[transition-state theory on r2SCAN+rVV10] clean AlAs(001)-c(4×4)β surface, reaction H2S(g) → SH* + H* (dissociative adsorption) at the two atoms of one dimer (bare As and bare As), mid-block dimer, 1.28 nm² cell (remark: this method missed its lab check on barriers): log10 of the rate of crossing the barrier in s⁻¹ (from the gas at 1 Torr, per free site, 400 °C) = -5.5, log10 of the rate of crossing the barrier in s⁻¹ (from the gas at 1 Torr, per free site, 550 °C) = -3.9, log10 of the rate of crossing the barrier in s⁻¹ (from the gas at 1 Torr, per free site, 700 °C) = -2.8, log10 of the rate constant of crossing the barrier in s⁻¹ (from the adsorbed state, 400 °C) = 1.5
[rev-vdW-DF2] interstitial Mo inside the layer in free-standing monolayer 2H-WS2 (remark: the same atoms are lower as another defect; not checked against measurements): formation energy when neutral (from bcc Mo) = 5.05 eV
[RPBE//r2SCAN+rVV10] Ru(10-10) surface carrying 1.1 adsorbed sulfur atoms per nm², with no termination before adsorption, reaction S(g) → S(surface), 0.92 nm² supercell (remark: r2SCAN+rVV10 missed its lab check; r2SCAN+rVV10's magnetism here may be an artefact): mean reaction energy (from zero up to this coverage) = -5.36 eV
[r2SCAN+rVV10] a shorted capacitor of tetragonal (P4mm) PbZr0.5Ti0.5O3 (001) between Co-ended CoAl(001) electrodes, 16 cation planes thick, ending in (Zr,Ti)O2 below and PbO above, ordered alloy, CsCl-type CoAl strained to fit the film, abrupt single-domain model, polarized away from the top interface, planes counted from the interface that the polarization points away from (remark: not checked against measurements): density of states at the Fermi level in cation plane 7 = 1.4e-05 per eV per cation, density of states at the Fermi level in cation plane 8 = 1.1e-06 per eV per cation, density of states at the Fermi level in cation plane 9 = 1.8e-06 per eV per cation, density of states at the Fermi level in cation plane 10 = 1.3e-06 per eV per cation, density of states at the Fermi level in cation plane 11 = 8.4e-06 per eV per cation, density of states at the Fermi level in cation plane 12 = 5.8e-05 per eV per cation
[r2SCAN+rVV10 with HSE06 band edges] zinc blende InSb (F-43m), interstitial nickel atom (Ni_i), under the most favourable growth conditions for the dopant, Δμ_Ni = -0.32 eV relative to the elemental phase (remark: an unsure finite-size correction; a lower state may be missing; not checked against measurements): formation energy with Fermi level at valence band top (charge +1) = 1.63 eV, formation energy with Fermi level at valence band top (charge 0) = 1.91 eV, formation energy with Fermi level in mid gap = 1.81 eV
[LAK on r2SCAN+rVV10 geometries] HfS2 (P-3m1) with Ta replacing 11.1% of the Hf atoms, i.e. 1.7×10²¹ Ta atoms per cm³, layered bulk crystal, periodic neutral dopants, pristine r2SCAN+rVV10 cell, no SOC (remark: not checked against measurements): shift of the valence band edge on doping (aligned at the host's cores) = -0.029 eV, spectral weight kept by the valence band edge = 99 %, share of the valence band edge on Ta = 0.1 %, spin splitting of the valence band edge (minority minus majority) = 0.003 eV, shift of the conduction band edge on doping (aligned at the host's cores) = -0.229 eV, spectral weight kept by the conduction band edge = 74 %
[harmonic transition-state theory on r2SCAN+rVV10//rev-vdW-DF2] AlClI3* → AlClI2* + I*, Al/Cu-terminated θ-CuAl2(101) (remark: the same calculation in rev-vdW-DF2 missed its lab check on barriers): log10 of the forward rate constant in s⁻¹ (200 °C) = 11.1, log10 of the forward rate constant in s⁻¹ (300 °C) = 11.4, log10 of the forward rate constant in s⁻¹ (400 °C) = 11.5, log10 of the backward rate constant in s⁻¹ (300 °C, per site at unit coverages) = 0.8
[ωB97X-D3(BJ)] the transition state of the gas-phase ligand exchange RuCl4 + SiH(CH3)3 → RuHCl3 + SiCl(CH3)3, singlet path: Si-Cl distance (forming bond) = 2.44 Å, Si-Cl Mayer bond order (forming bond) = 0.48
[rev-vdW-DF2//r2SCAN+rVV10] Ge(100)-(2×1), with one I on each dimer atom, etch step (*Ge)2(*GeI)GeI + I(g) → (*Ge)2GeI2 + *GeI• (I• breaking the Ge-Ge dimer bond), 1.28 nm² cell (remark: r2SCAN+rVV10 missed its lab check on barriers; a barrierless path may exist; its electronic state is in doubt; semilocal DFT tends to lower or remove radicals' barriers; without the halogen atom's spin-orbit coupling): transition-state energy (relative to the separated reactants) = -0.26 eV
[PBE0-D3(BJ)//ωB97X-D3(BJ)] gas-phase dissociative electron attachment e⁻ + Hf(NMe2)3(O2CH) → Hf(NMe2)2(O2CH)⁻ + NMe2 (remark: not checked against measurements): thermochemical threshold energy at 0 K = 3.74 eV
[r2SCAN on HSE06 geometries] quartz (SiO2) (P3221), zirconium-zirconium pair (Zr_Si–Zr_Si), charge +1, spin 1/2, about C1 symmetry, nucleus: O with 1 Si at 1.62 Å and 1 Zr at 1.93 Å, 2.47 Å from the atom with the most spin (remark: in a test radical the isotropic part was over 25% off the all-electron value): isotropic ¹⁷O hyperfine coupling a = -23.9 MHz, axial ¹⁷O hyperfine coupling b (A∥ = a + 2b) = -15.0 MHz
[RPBE] bcc Nb, tantalum–vacancy pair (v_Nb–Ta_Nb), in the lowest-lying minimum on its diffusion path (remark: the same calculation in PBEsol missed its lab check): lowest principal value of the elastic dipole (positive if it expands the crystal) = -7.9 eV, middle principal value of the elastic dipole (positive if it expands the crystal) = -7.7 eV, highest principal value of the elastic dipole (positive if it expands the crystal) = -7.5 eV
[r²SCAN] amorphous In-Ga oxide (In:Ga = 3:1), O atom (bonded to 2 In and 1 Ga; 3.07 Å from the defect) at interstitial H (charge -1; as H on metal; nearest metals Ga at 1.6 Å, Ga at 2.9 Å, In at 2.9 Å, In at 3.0 Å and Ga at 3.2 Å) (remark: such values missed their lab check; a learned potential made the glass; usually not the lowest form at this charge): quadrupole coupling C_Q of ¹⁷O = 5.33 MHz, field-gradient asymmetry η = 0.48
[HSE06 on r2SCAN geometries] amorphous Ga-Zn-O with Ga:Zn = 1:5, Zn atom (bonded to 4 O at 1.93 to 2.01 Å), no defects, quench #6 (remark: such values missed their lab check; a learned potential made the glass): quadrupole coupling C_Q of ⁶⁷Zn = -13.6 MHz
[rev-vdW-DF2] the reaction Rh(CH2CHCH2)(CO)2* → Rh(CO)2* + CH2CHCH2* on Si-terminated MnP-type RhSi(011) (axes b < a < c) precovered with 7.6 Cl per nm², 1.58 nm² cell (remark: this method missed its lab check on clean surfaces' barriers; the barrier may be too high, as the path starts above the reactants' lowest state; the layer rearranges into a higher form than its reference, and a lower one may exist): energy of the transition state relative to the gas-phase reactant = -0.58 eV, energy of the transition state less that on the clean surface, both relative to the gas = 2.09 eV
[ωB97M-V with measured sublimation enthalpies and rev-vdW-DF2's formation energy of the solid] reaction 1/2 [ScBr3]2(g) + 15/2 SiH2I2(g) → ScSi(s) + 5 SiHI3(g) + 3/2 SiBr2(g) + 5 H2(g) (remark: this method missed its lab check): reaction enthalpy at 298 K = 3.10 eV
[PBEsol on HSE06 geometries] wurtzite GaN (P63mc), Fe on Ga's site next to Mg on Ga's site, charge -1, spin 5/2, about Cs symmetry, nucleus: N with 2 Ga at 1.91 Å, 1 Fe at 1.92 Å and 1 Mg at 2.04 Å, 1.92 Å from the atom with the most spin: isotropic ¹⁴N hyperfine coupling a = 4.46 MHz, axial ¹⁴N hyperfine coupling b (A∥ = a + 2b) = 0.76 MHz, quadrupole coupling eQVzz/h of ¹⁴N = -1.35 MHz, net spin on the atom (in its Voronoi cell) = 0.260 electrons
[harmonic transition-state theory on optB88-vdW//rev-vdW-DF2] reaction Ta((CH3)3CN)(N(CH3)2)(NH2)* → Ta((CH3)3CN)(HN(CH3)2)(NH)* on N-terminated ε-TaN(10-11) (remark: the same calculation in rev-vdW-DF2 missed its lab check on barriers): log10 of the forward rate constant in s⁻¹ (200 °C) = -2.4, log10 of the forward rate constant in s⁻¹ (300 °C) = 0.3, log10 of the forward rate constant in s⁻¹ (400 °C) = 2.1, log10 of the backward rate constant in s⁻¹ (300 °C) = 1.4
[r2SCAN on HSE06 geometries] monoclinic InGaZnO4 (P2/m), nitrogen-nitrogen pair (N_O–N_O), Ga and Zn ordered in rows, charge -1, spin 1/2, on the O site with 2 Ga and 2 Zn at a mean 2.03 Å and the O site with 2 Ga and 2 Zn at a mean 2.03 Å, about C1 symmetry, nucleus: Ga with 4 O at 1.87 to 2.19 Å and 1 N at 1.91 Å, 1.91 Å from the atom with the most spin (remark: the isotropic part lacks core polarization; in a test radical the isotropic part was over 25% off the all-electron value): isotropic ⁶⁹Ga hyperfine coupling a = -130 MHz, axial ⁶⁹Ga hyperfine coupling b (A∥ = a + 2b) = 1.81 MHz
[r²SCAN] Bi_Ru substitutional defect in amorphous Ru80P20, average over sites (remark: a learned potential made the glass): Bader charge of Bi = 0.49 e, Bader volume of Bi = 17.5 Å³, magnetic moment of Bi = 0 μB, distance from Bi to its nearest atom = 2.65 Å
[r²SCAN] substitutional N on an O site near the amorphous Al2O3/amorphous InGa3Zn2O8 interface, z = 5.2 Å into a-Al2O3 (z = 0 at interface 1), bonding neighbors: 4 Al (remark: one site in one model; not converged with the cell's size; the same calculation in HSE06 missed its lab check): effective correlation energy U (charge 0) = 0.72 eV
[rev-vdW-DF2] F/CoAl(110) (Al–Co-terminated surface), adsorbate density 10.3 F nm⁻² (7/cell), lowest-energy position of the weakest-bound atom, remaining adsorbates on the surface (remark: magnetic, but relaxed without spin; metastable, as a structure with another adatom moved lies lower): vibrational frequency of F in the fixed host (lowest of three modes) = 170 cm⁻¹, vibrational frequency of F in the fixed host (middle of three modes) = 253 cm⁻¹, vibrational frequency of F in the fixed host (highest of three modes) = 464 cm⁻¹
[HSE06 on r2SCAN geometries] interstitially incorporated Co in amorphous Y2O3, charge -1, Fermi level at the gap centre, ⟨lowest-energy site⟩ averaged over the simulation cells (remark: not checked against measurements; a learned potential made the glass; charge or spin leaves the guest in some cells; the glass settled further in some cells): solution energy (against a free Co atom) = -0.18 eV
[ωB97M-V/SMD//B3LYP-D4] aqueous In(NH2)2(NH3)-NHIn(NH2)2(NH3) + HF2⁻ reaction (In–N cleavage, InN cluster model), 3 extra explicit H2O, [etchant] = 1 M, incoming ligand coordinates to the metal first (remark: this method missed its lab check; the metal has fewer neighbors than in many solids, so may react far more easily than its film; the metal may hold too few waters; ωB97M-V's barriers on metals are below measured ones; forms with a further bridge, which can be much lower, were left out): gas-phase electronic part of the Gibbs energy barrier at 25 °C = 75.7 kJ/mol, continuum solvation part of the Gibbs energy barrier at 25 °C = -20.9 kJ/mol, zero-point part of the Gibbs energy barrier at 25 °C = -1.9 kJ/mol, thermal enthalpy part of the Gibbs energy barrier at 25 °C = -0.8 kJ/mol, entropic (-TΔS) part of the Gibbs energy barrier at 25 °C = 0.4 kJ/mol
[PBEsol + defect scattering theory] orthorhombic ZrSi2 (Cmcm), vacancy-oxygen pair (v_Zr–O_i) (remark: not checked against measurements; another form has nearly the same energy): residual resistivity in the dilute limit (averaged over directions) = 72.9 μΩ cm per at.%
[DD-PBE0 on HSE06 geometries] beta-Si3N4 (P63/m), silicon-hafnium pair (Si_N–Hf_Si), charge 0, spin 1/2, on the N site with 3 Si at a mean 1.74 Å, about C1 symmetry, nucleus: Si with 3 N at 1.71 to 1.88 Å and 1 Si at 2.34 Å, 2.34 Å from the atom with the most spin (remark: the isotropic part lacks core polarization): isotropic ²⁹Si hyperfine coupling a = 1.30 MHz, axial ²⁹Si hyperfine coupling b (A∥ = a + 2b) = -8.71 MHz
[r2SCAN+rVV10] fluorinated β-Ga2O3(010) with 11.6 F/nm², ligand transfer F* + BCl3 → Cl* + BFCl2, which hands Cl to a top Ga atom (originally bonded to 3 F and 2 O), 1.37 nm² supercell (remark: the ligand ends on another atom; the surface is metastable, as it has a lower form): zero-point correction to the reaction energy (from the separated reactants to the separated products) = 0.02 eV
[r2SCAN+rVV10] polar orthorhombic (Pca21) ZrO2 with N on 3.12% of the anion sites and F on 3.12% of the anion sites, unclamped Zr32O60N2F2 supercell, homogeneous polarization inversion that interconverts the polar and nonpolar layers (remark: not checked against measurements): switching barrier = 66.6 meV per formula unit, energy of the reversed state relative to the start, with the dopants left in place = 48.3 meV per formula unit, spontaneous polarization (half the charge switched along c) = 51.3 μC/cm²
[r2SCAN on r2SCAN+rVV10 geometries] free-standing (101)-oriented anatase TiO2 film (I41/amd, 6 cation layers thick), 2×1 cell, bare, doped with 1 N for O and 1 F for O per 39 Å² cell, dopants in the outermost cation layer (remark: the same calculation in r2SCAN+rVV10 missed its lab check): segregation energy from the film's middle (negative if favorable) = -0.384 eV per N
[r²SCAN] Re_Zr substitutional defect in amorphous Zr41Si11N48, average over sites (remark: not checked against measurements; a learned potential made the glass): substitution energy (against bulk Re and bulk Zr) = 4.10 eV
[ωB97M-V/SMD//B3LYP-D4] aqueous hydrolysis of the Si-O bond of the silicon cluster model Si(SiH3)3-OH, associative mechanism in pure water, 3 extra explicit H2O, alternative to the lowest-energy path found (remark: this method missed its lab check): Gibbs energy barrier at 25 °C (largest rise from the reactants or any minimum reached first) = 103.1 kJ/mol
[TASK] substitutional Mo on an Al site near the amorphous Al2O3/amorphous InGaZnO4 interface, z = 0.6 Å into a-Al2O3 (z = 0 at interface 2), bonding neighbors: 4 O (remark: one site in one model; shallow levels aren't counted; includes a wider rearrangement of the stack): stable charge with the Fermi level at the VBM of amorphous InGaZnO4 = 3 e, stable charge with the Fermi level at the CBM of amorphous InGaZnO4 = 1 e